Simulation summary

Au (100) on a Mo₃B₂ (201) substrate by r2SCAN+rVV10 -> work of separation per unit area 3.14 J/m2, shortest interatomic distance across the interface 2.15 angstrom, ΔΦ (Au relative to Mo₃B₂) 0.305 eV
SrSn (111)/KN₃ (100) interface, fit 2 by r2SCAN+rVV10 with HSE06 band edges (remark: this method failed a lab check: a barrier's change between two metals on one substrate) -> electron Schottky barrier 1.91 eV, hole Schottky barrier 3.61 eV
LiOH (001) on tetragonal BaTiO₃ (100) by r2SCAN+rVV10 with HSE06 band edges -> valence band offset (LiOH relative to BaTiO₃) -0.679 eV, conduction band offset (LiOH relative to BaTiO₃) 2.22 eV
Ta-terminated TaN (101̄1) (tungsten carbide type) covered by TiN (001) by r2SCAN+rVV10 -> interface separation energy 2.65 J/m2, work of adhesion (capped at twice the metal surface energy) 2.65 J/m2, Young contact angle θ_Y 60.7 deg, interface distance d_int 2.25 angstrom
Ni₅Ge₃ (100) on a BaS (100) substrate by r2SCAN+rVV10 -> shortest interatomic distance across the interface 2.20 angstrom, interface dipole 1.81 eV
WSi₂ (101) on a SiS₂ (110) substrate, fit 3 by r2SCAN+rVV10 (remark: this method failed a lab check: work of separation) -> work of separation per unit area 0.201 J/m2
interface of ZnₓCd₁₋ₓSe (x = 0.375) with CdSe, coherently strained to (001)-oriented InP by HSE06+SOC -> conduction band offset (CdSe relative to Zn₀.₃₇₅Cd₀.₆₂₅Se) -0.249 eV, valence band offset (Zn₀.₃₇₅Cd₀.₆₂₅Se relative to CdSe) -0.0648 eV, calculated E_g(Zn₀.₃₇₅Cd₀.₆₂₅Se) 1.62 eV, calculated E_g(CdSe) 1.30 eV
orthorhombic SrZrO₃ (010) on a PbS (100) substrate by r2SCAN+rVV10 -> work of separation per unit area 1.30 J/m2, shortest interatomic distance across the interface 2.68 angstrom, interface dipole -0.652 eV
hexagonal CdSe (112̄0) on CaSb₂O₆ (101̄2) by r2SCAN+rVV10 with HSE06 band edges -> valence band offset (CdSe relative to CaSb₂O₆) 2.83 eV, conduction band offset (CdSe relative to CaSb₂O₆) -0.518 eV
interface of AlₓGa₁₋ₓP (x = 0.375) with AlAs₁₋ₓPₓ (x = 0.375), coherently strained to (110)-oriented AlP by HSE06+SOC -> conduction band offset (AlAs₀.₆₂₅P₀.₃₇₅ relative to Al₀.₃₇₅Ga₀.₆₂₅P) -0.372 eV, valence band offset (Al₀.₃₇₅Ga₀.₆₂₅P relative to AlAs₀.₆₂₅P₀.₃₇₅) -0.141 eV, calculated E_g(Al₀.₃₇₅Ga₀.₆₂₅P) 2.23 eV, calculated E_g(AlAs₀.₆₂₅P₀.₃₇₅) 1.71 eV
TiSi₂ (001) (Fddd) on a GaGeTe (0001) substrate by r2SCAN+rVV10 -> shortest interatomic distance across the interface 3.04 angstrom, interface dipole -0.240 eV
TiC (100) on a cubic CdS (110) substrate by r2SCAN+rVV10 (remark: this method failed a lab check: work of separation) -> work of separation per unit area 0.633 J/m2
Tm₂O₂S (0001) on a SnO₂ (100) substrate by r2SCAN+rVV10 -> work of separation per unit area 1.77 J/m2, shortest interatomic distance across the interface 2.05 angstrom, interface dipole -2.14 eV
cubic NbN (100) on a RbLaSe₂ (101̄4) substrate by r2SCAN+rVV10 -> shortest interatomic distance across the interface 2.52 angstrom, interface dipole 0.466 eV
NaSbO3/PbSn0.25Ti0.75O3 on SrTiO3(001) by a dielectric-dependent hybrid+SOC (remark: this method failed a lab check: barrier for electrons) -> conduction band offset (PbSn₀.₂₅Ti₀.₇₅O₃ relative to NaSbO₃) 1.11 eV
R3m MoS2(0001) on Fm-3m Mg2Sn(111) by r2SCAN+rVV10 -> work of separation per unit area 0.509 J/m2, shortest interatomic distance across the interface 2.67 angstrom, interface dipole 1.20 eV
Sb₂S₃ (100) on a CaF₂ (110) substrate by r2SCAN+rVV10 -> work of separation per unit area 0.281 J/m2, shortest interatomic distance across the interface 2.82 angstrom, interface dipole 0.627 eV
cubic CuI (111)A on rhombohedral Al₂O₃ (0001), fit 2 by r2SCAN+rVV10 with HSE06 band edges -> valence band offset (CuI relative to Al₂O₃) 2.64 eV, conduction band offset (CuI relative to Al₂O₃) -3.00 eV
TaSb₂ (001) on an α-W (110) substrate by r2SCAN+rVV10 -> work of separation per unit area 4.49 J/m2, shortest interatomic distance across the interface 2.62 angstrom, ΔΦ (TaSb₂ relative to W) -1.21 eV
ThGdKTe₆ in #38 by r²SCAN -> calculated E_gap 0.22 eV
Ge₂As₂Te₅ (0001) on a SrF₂ (111) substrate by r2SCAN+rVV10 -> work of separation per unit area 0.271 J/m2, shortest interatomic distance across the interface 3.67 angstrom, interface dipole -0.0648 eV
NiS (022̄1) on a tetragonal YSi₂ (001) substrate, fit 4 by r2SCAN+rVV10 -> work of separation per unit area 1.75 J/m2, shortest interatomic distance across the interface 2.21 angstrom, ΔΦ (NiS relative to YSi₂) 0.848 eV
Nb₂GaC (0001) on a RbLuSe₂ (0001) substrate by r2SCAN+rVV10 -> shortest interatomic distance across the interface 3.73 angstrom, interface dipole 3.12 eV
rhombohedral trifluoride-structured AlF₃ (101̄0) covered by NiAl (110) by r2SCAN+rVV10 -> interface distance d_int 2.49 angstrom